Simulation summary

Within r²SCAN, an O atom (bonded to 3 In and 1 Zn at 1.94 to 2.61 Å) in low-density non-crystalline InGaZnO4 (mass density 5.53 g/cm³) (sample 3, generated by quenching, no defect introduced) (remark: such values missed their lab check; a learned potential made the glass) is found to have an oxygen-17 quadrupolar coupling C_Q of 5.28 MHz and an electric field gradient asymmetry parameter of 0.36.

An O atom (bonded to 1 Ga and 2 Zn at 1.84 to 2.02 Å) in amorphous mixed oxide of indium, gallium and zinc in the atomic proportions 1:1:4 (sample 1, generated by quenching, no defect introduced) was studied in r2SCAN with semicore states (remark: such values missed their lab check; a learned potential made the glass), where its oxygen-17 quadrupolar coupling C_Q equals 3.65 MHz.